DFT results

Formula, Space group, Case, Theory, Result
Ni1 Pd1 Si2, #31, "(100)-oriented surface, 11.9 Å slab", LDA, electronic DOS in a window of about ±0.2 eV centered on the Fermi energy 0.392 states/eV per atom
Ni1 Pt5 Si3, #38, "(010)-oriented surface, 5.6 Å slab", r2SCAN, work function φ 5.23 eV